| formula | system | functional | remark | result |
|---|---|---|---|---|
| Si$_{3}$Ge (P-4m2) doped with aluminum to 3.8×10²⁰ cm⁻³ (1.04% of the silicon sites) | ordered alloy, periodic array of neutral dopants, site beside 2 Si and 2 Ge, at the undoped r2SCAN lattice, site symmetry mm2, no spin-orbit coupling | DFT-r2SCAN | not checked against measurements; another form is close in energy, and other methods may prefer it | Fermi level depth below the valence band maximum (undoped host, rigid-band approximation, same hole concentration) 0.187 eV; density of states at the Fermi energy for a rigid-band model of the pristine host with equal hole density 3.4e+21 per eV per cm³ |
| Ge (Fd-3m) with B on 0.463% of the Ge sites (2.0×10²⁰ cm⁻³) | periodic array of neutral dopants, at the undoped r2SCAN lattice, no spin-orbit coupling, conduction band edge taken at L | DFT-r2SCAN | not checked against measurements | Fermi level depth below the valence band maximum (undoped host, rigid-band approximation, same hole concentration) 0.153 eV; density of states at the Fermi energy for a rigid-band model of the pristine host with equal hole density 2.1e+21 per eV per cm³ |
| C-substituted InAs (F-43m, As-site dopant fraction 6.25%, dopant concentration 1.1×10²¹ cm⁻³) | periodically arranged neutral impurities, cell dimensions from r2SCAN+rVV10 for the undoped crystal, no spin-orbit interaction | TASK on r2SCAN geometries | not checked against measurements | Fermi level depth below the valence band maximum (undoped host, rigid-band approximation, same hole concentration) 0.292 eV; density of states at the Fermi energy for a rigid-band model of the pristine host with equal hole density 6.1e+21 per eV per cm³ |
| MoS$_{2}$ (2H polytype, P63/mmc) containing 3.7×10²⁰ P atoms per cm³ on 1% of its S lattice sites | bulk layered compound, periodic impurities in the neutral charge state, lattice vectors from r2SCAN+rVV10 before doping, SOC off | r2SCAN on r2SCAN+rVV10 geometries | not checked against measurements | Fermi level depth below the valence band maximum (undoped host, rigid-band approximation, same hole concentration) 0.241 eV; density of states at the Fermi energy for a rigid-band model of the pristine host with equal hole density 2.3e+21 per eV per cm³ |
| MoSe$_{2}$ (2H polytype, P63/mmc) containing 3.2×10²⁰ As atoms per cm³ on 1% of its Se lattice sites | bulk layered compound, periodic impurities in the neutral charge state, lattice vectors from r2SCAN+rVV10 before doping, SOC off | r2SCAN on r2SCAN+rVV10 geometries | not checked against measurements | distance of E$_{F}$ below the VB edge 0.157 eV; E$_{CBM}$ − E$_{F}$ 1.127 eV |
| WS$_{2}$ (2H polytype, P63/mmc) containing 5.7×10²⁰ As atoms per cm³ on 1.56% of its S lattice sites | bulk layered compound, periodic impurities in the neutral charge state, lattice vectors from r2SCAN+rVV10 before doping, SOC off | HSE06 on r2SCAN+rVV10 geometries | not checked against measurements | distance of E$_{F}$ below the VB edge 0.364 eV; E$_{CBM}$ − E$_{F}$ 1.841 eV |
| SiGe (F-43m) with Al replacing 3.7% of the Si atoms (8.7×10²⁰ cm⁻³) | chemically ordered alloy, periodic neutral impurities, r2SCAN lattice of the undoped host, spin-orbit coupling neglected | DFT-r2SCAN | not checked against measurements | depth of the Fermi level below the VBM (pristine host, same hole density, compensating jellium) 0.328 eV |
| 2H-phase MoS$_{2}$ (P63/mmc) with 6.25% substitution of P for S (dopant density 2.3×10²¹ cm⁻³) | bulk layered compound, periodic impurities in the neutral charge state, lattice vectors from r2SCAN+rVV10 before doping, SOC off | TASK on r2SCAN+rVV10 geometries | not checked against measurements | Fermi level depth below the valence band maximum (undoped host, rigid-band approximation, same hole concentration) 0.741 eV; density of states at the Fermi energy for a rigid-band model of the pristine host with equal hole density 8.1e+21 per eV per cm³ |
| WSe$_{2}$ (2H polytype, P63/mmc) containing 6.7×10²⁰ Ta atoms per cm³ on 4.17% of its W lattice sites | bulk layered compound, periodic impurities in the neutral charge state, lattice vectors from r2SCAN+rVV10 before doping, SOC off | HSE06 on r2SCAN+rVV10 geometries | not checked against measurements | Fermi level depth below the valence band maximum (undoped host, rigid-band approximation, same hole concentration) 0.295 eV; density of states at the Fermi energy for a rigid-band model of the pristine host with equal hole density 5.2e+21 per eV per cm³ |
| Si$_{3}$Ge (P-4m2) doped with indium to 2.5×10²⁰ cm⁻³ (2.08% of the germanium sites) | chemically ordered alloy, periodic neutral impurities, r2SCAN lattice of the undoped host, spin-orbit coupling neglected | LAK on r2SCAN geometries | not checked against measurements | Fermi level depth below the valence band maximum (undoped host, rigid-band approximation, same hole concentration) 0.143 eV; density of states at the Fermi energy for a rigid-band model of the pristine host with equal hole density 2.9e+21 per eV per cm³ |
| SiGe (F-43m) with Ga on 3.7% of the Ge sites (8.7×10²⁰ cm⁻³) | ordered alloy, periodic array of neutral dopants, at the undoped r2SCAN lattice, no spin-orbit coupling | DFT-r2SCAN | not checked against measurements | depth of the Fermi level below the VBM (pristine host, same hole density, compensating jellium) 0.328 eV |
| Ga-doped Ge (Fd-3m, 8.1×10²⁰ cm⁻³, 1.85 at.% substitutional Ga) | periodic arrangement of neutral dopant atoms, undoped bulk r2SCAN cell dimensions, without spin-orbit coupling, E$_{CBM}$ evaluated at L | HSE06 on r2SCAN geometries | not checked against measurements | depth of the Fermi level below the VBM (pristine host, same hole density, compensating jellium) 0.367 eV |
| Si$_{3}$Ge (P-4m2) containing 1.5×10²¹ B atoms/cm³ in place of 12.5% of the Ge atoms | chemically ordered alloy, periodic neutral impurities, r2SCAN lattice of the undoped host, spin-orbit coupling neglected | TASK on r2SCAN geometries | not checked against measurements | distance of E$_{F}$ below the VB edge 0.466 eV; E$_{CBM}$ − E$_{F}$ 1.228 eV |
| Si$_{3}$Ge (P-4m2) doped with indium to 7.5×10²⁰ cm⁻³ (2.08% of the silicon sites) | ordered alloy, periodic array of neutral dopants, site beside 2 Si and 2 Ge, at the undoped r2SCAN lattice, site symmetry mm2, no spin-orbit coupling | DFT-r2SCAN | not checked against measurements; another form is close in energy, and other methods may prefer it | depth of the Fermi level below the VBM (pristine host, same hole density, compensating jellium) 0.284 eV |
| Ga-site-doped GaN (P63mc, [Mg]/([Mg]+[Ga]) = 2.78%, N_Mg = 1.2×10²¹ cm⁻³) | non-SOC calculation, ordered array of neutral impurities, host at its undoped r2SCAN lattice constants | HSE06 on r2SCAN geometries | not checked against measurements | Fermi level depth below the valence band maximum (undoped host, rigid-band approximation, same hole concentration) 0.166 eV; density of states at the Fermi energy for a rigid-band model of the pristine host with equal hole density 1.1e+22 per eV per cm³ |
| InP (F-43m) with C replacing 3.12% of the P atoms (6.1×10²⁰ cm⁻³) | periodically arranged neutral impurities, cell dimensions from r2SCAN+rVV10 for the undoped crystal, no spin-orbit interaction | HSE06 on r2SCAN geometries | not checked against measurements | Fermi level depth below the valence band maximum (undoped host, rigid-band approximation, same hole concentration) 0.182 eV; density of states at the Fermi energy for a rigid-band model of the pristine host with equal hole density 5.1e+21 per eV per cm³ |
| Ga-substituted SiGe (F-43m, Si-site dopant fraction 6.25%, dopant concentration 1.5×10²¹ cm⁻³) | chemically ordered alloy, periodic neutral impurities, r2SCAN lattice of the undoped host, spin-orbit coupling neglected | TASK on r2SCAN geometries | not checked against measurements | depth of the Fermi level below the VBM (pristine host, same hole density, compensating jellium) 0.499 eV |
| InP (F-43m) with C on 6.25% of the P sites (1.2×10²¹ cm⁻³) | periodic array of neutral dopants, at the undoped r2SCAN+rVV10 lattice, no spin-orbit coupling | TASK on r2SCAN geometries | not checked against measurements | Fermi level depth below the valence band maximum (undoped host, rigid-band approximation, same hole concentration) 0.286 eV; density of states at the Fermi energy for a rigid-band model of the pristine host with equal hole density 6.8e+21 per eV per cm³ |
| InAs (F-43m) with Si replacing 3.7% of the As atoms (6.6×10²⁰ cm⁻³) | periodically arranged neutral impurities, cell dimensions from r2SCAN+rVV10 for the undoped crystal, no spin-orbit interaction | TASK on r2SCAN geometries | not checked against measurements | Fermi level depth below the valence band maximum (undoped host, rigid-band approximation, same hole concentration) 0.210 eV; density of states at the Fermi energy for a rigid-band model of the pristine host with equal hole density 4.9e+21 per eV per cm³ |
| SiGe (F-43m) with B replacing 3.7% of the Si atoms (8.7×10²⁰ cm⁻³) | chemically ordered alloy, periodic neutral impurities, r2SCAN lattice of the undoped host, spin-orbit coupling neglected | HSE06 on r2SCAN geometries | not checked against measurements | distance of E$_{F}$ below the VB edge 0.334 eV; E$_{CBM}$ − E$_{F}$ 1.384 eV |
| F-43m 3C-SiC with Ga impurities filling 6.25% of the Si sites (N_Ga = 3.0×10²¹ cm⁻³) | non-SOC calculation, ordered array of neutral impurities, host at its undoped r2SCAN lattice constants | DFT-r2SCAN | not checked against measurements | distance of E$_{F}$ below the VB edge 0.207 eV; E$_{CBM}$ − E$_{F}$ 1.938 eV |
| 2H-phase WS$_{2}$ (P63/mmc) with 12.5% substitution of Ta for W (dopant density 2.3×10²¹ cm⁻³) | bulk layered compound, periodic impurities in the neutral charge state, lattice vectors from r2SCAN+rVV10 before doping, SOC off | LAK on r2SCAN+rVV10 geometries | not checked against measurements | depth of the Fermi level below the VBM (pristine host, same hole density, compensating jellium) 0.765 eV |
| Si$_{3}$Ge (P-4m2) doped with aluminum to 7.5×10²⁰ cm⁻³ (2.08% of the silicon sites) | ordered alloy, periodic array of neutral dopants, site beside 2 Si and 2 Ge, at the undoped r2SCAN lattice, site symmetry mm2, no spin-orbit coupling | TASK on r2SCAN geometries | not checked against measurements; another form is close in energy, and other methods may prefer it | distance of E$_{F}$ below the VB edge 0.297 eV; E$_{CBM}$ − E$_{F}$ 1.003 eV |
| 2H-WS2 (P63/mmc) with Nb on 4.17% of the W sites (7.7×10²⁰ cm⁻³) | bulk layered crystal, periodic array of neutral dopants, at the undoped r2SCAN+rVV10 lattice, no spin-orbit coupling | TASK on r2SCAN+rVV10 geometries | not checked against measurements | distance of E$_{F}$ below the VB edge 0.414 eV; E$_{CBM}$ − E$_{F}$ 1.728 eV |
| MoS$_{2}$ (2H polytype, P63/mmc) containing 7.7×10²⁰ Ta atoms per cm³ on 4.17% of its Mo lattice sites | bulk layered compound, periodic impurities in the neutral charge state, lattice vectors from r2SCAN+rVV10 before doping, SOC off | TASK on r2SCAN+rVV10 geometries | not checked against measurements | Fermi level depth below the valence band maximum (undoped host, rigid-band approximation, same hole concentration) 0.400 eV; density of states at the Fermi energy for a rigid-band model of the pristine host with equal hole density 3.2e+21 per eV per cm³ |
| In-doped Ge (Fd-3m, 2.0×10²⁰ cm⁻³, 0.463 at.% substitutional In) | periodic arrangement of neutral dopant atoms, undoped bulk r2SCAN cell dimensions, without spin-orbit coupling, E$_{CBM}$ evaluated at L | LAK on r2SCAN geometries | not checked against measurements | depth of the Fermi level below the VBM (pristine host, same hole density, compensating jellium) 0.150 eV |
| 2H-WS2 (P63/mmc) with As on 6.25% of the S sites (2.3×10²¹ cm⁻³) | bulk layered crystal, periodic array of neutral dopants, at the undoped r2SCAN+rVV10 lattice, no spin-orbit coupling | HSE06 on r2SCAN+rVV10 geometries | not checked against measurements | depth of the Fermi level below the VBM (pristine host, same hole density, compensating jellium) 0.773 eV |
| 2H-phase MoSe$_{2}$ (P63/mmc) with 12.5% substitution of Nb for Mo (dopant density 2.0×10²¹ cm⁻³) | bulk layered compound, periodic impurities in the neutral charge state, lattice vectors from r2SCAN+rVV10 before doping, SOC off | LAK on r2SCAN+rVV10 geometries | not checked against measurements | Fermi level depth below the valence band maximum (undoped host, rigid-band approximation, same hole concentration) 0.464 eV; density of states at the Fermi energy for a rigid-band model of the pristine host with equal hole density 1.3e+22 per eV per cm³ |
| 3C-SiC (F-43m) with Ga on 3.12% of the Si sites (1.5×10²¹ cm⁻³) | periodic array of neutral dopants, at the undoped r2SCAN lattice, no spin-orbit coupling | DFT-r2SCAN | not checked against measurements | Fermi level depth below the valence band maximum (undoped host, rigid-band approximation, same hole concentration) 0.159 eV; density of states at the Fermi energy for a rigid-band model of the pristine host with equal hole density 1.3e+22 per eV per cm³ |
| Si3Ge (P-4m2) with In on 4.17% of the Si sites (1.5×10²¹ cm⁻³) | ordered alloy, periodic array of neutral dopants, site beside 2 Si and 2 Ge, at the undoped r2SCAN lattice, site symmetry mm2, no spin-orbit coupling | TASK on r2SCAN geometries | not checked against measurements; another form is close in energy, and other methods may prefer it | distance of E$_{F}$ below the VB edge 0.420 eV; E$_{CBM}$ − E$_{F}$ 0.966 eV |
| heavily boron-doped 3C-SiC (F-43m) with 0.926% silicon-site substitution (4.5×10²⁰ cm⁻³) | non-SOC calculation, ordered array of neutral impurities, host at its undoped r2SCAN lattice constants | DFT-r2SCAN | not checked against measurements | distance of E$_{F}$ below the VB edge 0.060 eV; E$_{CBM}$ − E$_{F}$ 1.749 eV |
| 2H-WS2 (P63/mmc) with V on 12.5% of the W sites (2.3×10²¹ cm⁻³) | bulk layered crystal, periodic array of neutral dopants, at the undoped r2SCAN+rVV10 lattice, no spin-orbit coupling | r2SCAN on r2SCAN+rVV10 geometries | not checked against measurements | Fermi level depth below the valence band maximum (undoped host, rigid-band approximation, same hole concentration) 0.729 eV; density of states at the Fermi energy for a rigid-band model of the pristine host with equal hole density 9.6e+21 per eV per cm³ |